DFT results

crystal, symmetry, theory, remark, top optical phonon [cm⁻¹]
Ag₃ClI₂, Imm2, PBEsol, without LO-TO splitting, 183
CsKNaP, P3̄m1, SevenNet-l3i5 (machine-learned potential), without LO-TO splitting, 173
VNi₇Ge₂, I4/mmm, MACE-MPA-0 (machine-learned potential), without LO-TO splitting, 270
CuHgScTe₃, Cm, MACE-MPA-0 (machine-learned potential), without LO-TO splitting, 214